First-principles data

According to r2SCAN meta-GGA, a Ga atom (bonded to 5 O at 1.86 to 1.99 Å) in amorphous indium-gallium oxide (1:1 In:Ga) (pristine structure from quench run 6) (remark: such values missed their lab check; a learned potential made the glass) has a ⁷¹Ga quadrupolar coupling constant C_Q of 22.9 MHz and an electric field gradient asymmetry parameter of 0.38.
According to r²SCAN+rVV10, the band of the antisymmetric C-H stretch of CH2 bonded to two C (mixed with the C-H stretch of CH bonded to two C and Ir; 3 modes per cell) at the reacting site after the step O-H* + Ir(EtCp)(cod) → O-Ir(cod)* + EtCpH (cod = 1,5-cyclooctadiene) on α-cristobalite SiO2(101) with 4.9 single silanols per nm² (1.6 nm² cell) (remark: not checked against measurements; the product may have lower forms) has an IIR per cell (E ⊥ surface) of 12 km/mol.
According to HSE06 hybrid DFT, a Ge dangling bond (backed by three O) with added O near the interface of GeO2 on Ge(001) (3.6 Å from interface 2 on the amorphous GeO2 side) (remark: one site in one model; a nearby site is lower; a lower state of another sort isn't counted; the site was built around H, so may be tight; a lower structure may be missing; the passivant also bonds to other atoms; its rebonding leaves an atom further out short of a bond; not checked against measurements) has a ΔE_pass (molecular O2 reference, EF at Ge midgap, negative if exothermic) of -2.43 eV and a passivation energy using H2O, liberating H2, negative when exothermic, with EF at gap centre of Ge of 0.18 eV.
At the DD-PBE0 on HSE06 geometries level, germanium at the gallium position neighboring manganese at the gallium position (Ge_Ga–Mn_Ga) in gallium(III) nitride (charge +1, spin 2, about C1 symmetry, nucleus: Ga with 4 N at 1.93 to 1.97 Å, 3.18 Å from the atom with the most spin) shows a ⁶⁹Ga quadrupole coupling constant of 7.65 MHz and a spin density integrated over the atom's Voronoi cell of 0.010 electrons.
According to RPBE//r²SCAN+rVV10, the etch step *TiF3 + HF(g) → *TiF3-F + H (on 1 OH) (HF splitting its H-F bond; once the site has reacted with 3 HF) on bare anatase TiO2(001) surface (1.28 nm² surface cell) (remark: not checked against measurements; the surface is metastable, as it has a lower form) has an adsorption energy of the unreacted molecule (negative = exothermic) of -0.16 eV and a ΔE_rxn (separated reactants → product) of -0.15 eV.
At the r²SCAN+rVV10 level, oxygen-deficient ZrO2 in the antipolar Pbca phase, with 3.12% of oxygen sites empty and no charge compensation (pseudomorphic to the polar phase's (111) plane biaxially strained by -2%, adopting its own minimum-energy orientation, Zr32O62 cell) shows a Bader charge of Zr (average) of 2.61 e and a Bader charge of O (average) of -1.35 e.
According to PBEsol ΔSCF on r²SCAN geometries, aluminum at the indium position neighboring tungsten at the indium position (Al_In–W_In) in bixbyite indium sesquioxide (space group #206) (charge +3, on the In site with 6 O at 2.13 to 2.23 Å, atom: W with 6 O at 1.85 to 2.11 Å, part of the defect) (remark: such values missed their lab check, which had only other elements) has a W 4f BE shift referenced to the tungsten-on-indium defect with charge +3 of -0.12 eV.
According to r²SCAN with HSE06 band edges, interstitial argon (Ar_i) in zirconium oxide (space group #29) (remark: the carriers may be the host's own; a lower state may be missing; a charge may not be stable; the guest may have taken a host atom's site; a further charge may be stable) has a maximum stable charge state of 3 e.
At the r²SCAN+rVV10 level, the reaction Si-O + H2 → Si-H + H-O of one molecule with one Si-O bond in ZrSiO4 glass (one 1.59 Å bond selected for a low-lying TS, attacked Si [4 O], leaving O [1 Si, 1 Zr], angle 126° to the bond, at the saddle point) (remark: a learned potential made the glass; other bonds change too; the highest of 2 saddles; the attacked bond doesn't fully break) shows an imaginary frequency ωi of the unstable mode in an otherwise rigid glass of 280 1/cm, a distance between the attacked Si and the leaving O of 1.65 Å, a Si(attacked)–H(attacking, from the molecule) distance of 2.60 Å, a distance between the attacking H of the molecule and the transferred H of 1.55 Å and a r(leaving O···transferred H) of 0.99 Å.
According to HSE06 hybrid DFT, platinum at the aluminum position (Pt_Al) in aluminium nitride (charge -2, spin 1/2, about C1 symmetry, nucleus: Al with 4 N at 1.82 to 1.90 Å, 3.02 Å from the atom with the most spin) (remark: the isotropic part lacks core polarization) has a smallest-magnitude principal value of the ²⁷Al hyperfine tensor of 10.8 MHz, a principal ²⁷Al hyperfine coupling of second-largest magnitude of 11.3 MHz and a principal ²⁷Al hyperfine coupling of largest magnitude of 15.5 MHz.
According to r²SCAN ΔSCF on r²SCAN+rVV10 geometries, a Cl atom (in Cl2MoO2; bonded to Mo; one of 2 alike) of reacted MoO2Cl2 (turned into Cl2FMoO2 (with F from the slab, on F and Sn)) on fluorinated (110) surface of rutile SnO2 with 4.7 terminal and 4.7 bridging F atoms per nm² (adsorbate coverage of 0.78 per nm²) (remark: its lab check passed, but had no case like this; other products may be lower) has a Cl 2p3/2 core ionization energy (relative to the vacuum level of the surface with no adsorbate, calibrated using one experimental peak) of 204.64 eV.
At the PBEsol on r²SCAN+rVV10 geometries level, a shorted capacitor of wurtzite AlN (0001) between Ti-ended TiN(111) electrodes (8 cation planes thick, rock-salt TiN strained to fit the film, abrupt single-domain model, with 1/3 N removed for each outermost cation at its top interface, polarized toward the top interface) (remark: not checked against measurements; includes any change in the interface's reconstruction) shows an energy change from the stoichiometric interface (relative to N2 at 0 K, uncorrected) of 3.68 eV per N removed.
At the r²SCAN+rVV10 level, calcium at the germanium position (Ca_Ge) in Ge4SeS3 (space group #2) (ordered-alloy cell, site 2i, S coordination number 3, mean interatomic distance to these S atoms 2.44 Å) shows a d_min(Ca–S), q = 0 of 2.79 Å and an off-center distance of the Ca dopant, charge state 0 of 0.42 Å.
At the r2SCAN meta-GGA level, an O atom (bonded to 3 Ga; 3.65 Å from the defect) at an O vacancy (charge +2; the missing O was bonded to 1 In and 2 Ga; nearest metals Ga at 2.1 Å, Ga at 2.3 Å, In at 2.4 Å, Ga at 3.1 Å and Ga at 3.2 Å) in amorphous In-Ga oxide (In:Ga = 1:5) (remark: not checked against measurements; a learned potential made the glass; includes a lasting rearrangement of the glass; without the cell's charged background, about 0.2 eV higher per unit of positive charge; with the core hole its sign may differ) shows an initial-state O 1s binding energy relative to the average for oxygen in the defect-free film of 0.67 eV and a change in the atom's initial-state O 1s binding energy on introducing the defect of 0.04 eV.
At the r²SCAN+rVV10 level, an As dangling bond (back-bonded to two Ga and one Al) near the Al2O3/As-terminated GaAs(001) interface (1.0 Å into the GaAs from interface 2, the lower As-terminated (001) face of GaAs against Al2O3, total charge 0, reaction: As-H + HF → As-F + H2) (remark: one path at one site in one model; an end point may not be fully relaxed; the path dips below its end; not checked against measurements) shows a reaction energy of -0.07 eV.
According to LAK ΔSCF on r²SCAN geometries, a Ga atom (with a share of the trapped electrons; neighbours O at 1.91, 1.91 and 1.94 Å; nearest metal Ga at 2.45 Å; 1.66 Å from the defect) at an O vacancy holding one H (charge -1; as H on metal; the missing O was bonded to 3 Ga; nearest metals Ga at 1.5 Å, Ga at 1.7 Å, Ga at 2.0 Å, Ga at 3.1 Å and Ga at 3.3 Å) in Ga2O3 in the amorphous phase (remark: not checked against measurements; a learned potential made the glass; metals trap two of the electrons; without the cell's charged background, about 0.2 eV higher per unit of positive charge) has a Ga 2p core-level shift (CLS) from the mean Ga binding energy in the pristine film of -0.73 eV.